According to DFT (r2SCAN), a neutral Cr-on-Co antisite in spinel CoCr2O4 (space group Fd-3m) (28-atom cell) has a net spin moment of the cell of 37 μB and a largest spin moment on one atom of 3.506 μB.
According to DFT (r2SCAN), the point defect Cd_{Bi} in mullite-type Al4Bi2O9 (substituted fraction x = 1/4) has a net spin moment of the cell of 1 μB and a largest spin moment on one atom of 0.171 μB.
At the DFT (r2SCAN) level, the point defect N_{O} (site 2 of 7) in InScSiGeO7 (space group P1, triclinic) (substituted fraction x = 1/21) shows a net spin moment of the cell of 1 μB and a largest spin moment on one atom of 0.614 μB.
At the DFT (PBE) level, the point defect C_{N} (site 2 of 4) in Al4ScYN6 (space group Cm, monoclinic) (substituted fraction x = 1/18) shows a net spin moment of the cell of 1 μB and a largest spin moment on one atom of 0.671 μB.
According to PBE+U, the point defect Sn_{As} in NiAs2O4 (space group P42/mbc, tetragonal) (substituted fraction x = 1/8) (remark: doubtful: the moment doesn't fit the electron count, so bands are partly filled on this k-mesh) has a net spin moment of the cell of 7.764 μB and a largest spin moment on one atom of 1.738 μB.
At the LAK level, the point defect N_{O} (site 3 of 4) in InScSi2O7 (space group C2, monoclinic) (doped with 14.3% nitrogen) shows a net spin moment of the cell of 1 μB and a largest spin moment on one atom of 0.572 μB.
According to rev-vdW-DF2, the point defect I_{Se} (site 6 of 6) in MoWSe3Te (space group P3m1, trigonal) (doped with 16.7% iodine) (remark: doubtful) has a net spin moment of the cell of 0.102 μB and a largest spin moment on one atom of 0.061 μB.
According to DFT (r2SCAN), the point defect Se_{S} in MnS (space group R-3m, rhombohedral) (substituted fraction x = 1/14) has a net spin moment of the cell of 0.000 μB and a largest spin moment on one atom of 4.273 μB.
According to DFT (PBE), the point defect B_{Si} in sinoite (Si2N2O) (substituted fraction x = 1/12) (remark: doubtful) has a net spin moment of the cell of 0.997 μB.
According to revPBE, the point defect Vac_{Sr}^0 in TiSrLiH6 (space group F-43m, cubic) (supercell of 36 atoms) has a net spin moment of the cell of 2 μB and a largest spin moment on one atom of 0.283 μB.
At the DFT (PBE) level, vanadium on the Sn site (site 3 of 3) in Sn3Ge2SiN8 (space group Pm, monoclinic) (substituted fraction x = 1/9) (remark: doubtful: the moment doesn't fit the electron count, so bands are partly filled on this k-mesh) shows a net spin moment of the cell of 0.889 μB and a largest spin moment on one atom of 0.602 μB.
According to DFT (PBEsol), the point defect Mg_{Al} in AlGaN2 (space group R3m, rhombohedral) (substituted fraction x = 1/7) (remark: doubtful: the moment doesn't fit the electron count, so bands are partly filled on this k-mesh) has a net spin moment of the cell of 0.759 μB and a largest spin moment on one atom of 0.088 μB.
At the DFT (r2SCAN) level, the point defect Vac_{Si}^0 in orthorhombic tridymite (SiO2) (space group C2221, orthorhombic) (supercell of 36 atoms) shows a net spin moment of the cell of 2 μB and a largest spin moment on one atom of 0.764 μB.
According to DFT (PBEsol), the point defect Vac_{In}^0 in In2PAs (space group P-4m2, tetragonal) (supercell of 32 atoms) (remark: doubtful) has a net spin moment of the cell of 0.161 μB and a largest spin moment on one atom of 0.007 μB.
At the DFT (PBE) level, the point defect Pb_{In} in In4Sb3As (space group P-43m, cubic) (substituted fraction x = 1/16) (remark: doubtful) shows a net spin moment of the cell of 0.249 μB and a largest spin moment on one atom of 0.029 μB.
According to rev-vdW-DF2, the point defect Vac_{Al}^0 (site 2 of 3) in Al5ScN6 (space group R3, rhombohedral) (supercell of 24 atoms) has a net spin moment of the cell of 3.001 μB and a largest spin moment on one atom of 0.509 μB.
At the DFT (LDA) level, Ti substituting for In (site 2 of 6) in In6AlAs7 (space group P1) (1 in 12) (remark: doubtful: the moment doesn't fit the electron count, so bands are partly filled on this k-mesh) shows a net spin moment of the cell of 0.889 μB and a largest spin moment on one atom of 0.888 μB.
According to DFT (PBE), the point defect S_{Cl} in MgCsCl3 (space group P63/mmc, hexagonal) (substituted fraction x = 1/18) has a net spin moment of the cell of 0.999 μB and a largest spin moment on one atom of 0.498 μB.
At the DFT (LDA) level, the point defect Vac_{S}^0 (site 1 of 4) in TiHf3S8 (space group P2/m, monoclinic) (supercell of 24 atoms) (remark: doubtful: the moment doesn't fit the electron count, so bands are partly filled on this k-mesh) shows a net spin moment of the cell of 1.761 μB and a largest spin moment on one atom of 0.686 μB.
According to SCAN, the point defect As_{S} (site 3 of 7) in Mo4S7Se (space group P3m1, trigonal) (doped with 14.3% arsenic) (remark: doubtful) has a net spin moment of the cell of 0.461 μB and a largest spin moment on one atom of 0.261 μB.
According to PBE+D3, the point defect Vac_{Sb}^0 in a sheet of BiSbS3 (supercell of 20 atoms) (remark: doubtful: the moment doesn't fit the electron count, so bands are partly filled on this k-mesh) has a net spin moment of the cell of 0.777 μB and a largest spin moment on one atom of 0.114 μB.
According to DFT (LDA), the point defect Vac_{Cd}^0 in černýite (SnCdCu2S4) (supercell of 32 atoms) (remark: doubtful) has a net spin moment of the cell of 0.006 μB.
At the DFT (r2SCAN) level, the point defect Vac_{Hf}^0 in HfGeO4 (space group Cmmm, orthorhombic) (supercell of 24 atoms) shows a net spin moment of the cell of 4 μB and a largest spin moment on one atom of 0.692 μB.
At the r2SCAN+D3(BJ) level, the point defect Vac_{Mo}^0 (next to 3 S and 3 Se) in Mo2S2SeTe (space group P3m1, trigonal) (supercell of 24 atoms) (remark: doubtful) shows a net spin moment of the cell of 0.443 μB and a largest spin moment on one atom of 0.218 μB.